Simulation summary

GGA-PBEsol gives a 2D sheet of ZrSnS$_2$TeSe an alloy formation energy referenced to the corresponding ZrSnS$_2$Se$_2$ and ZrSnS$_2$Te$_2$ sheets of 0.254 meV/atom.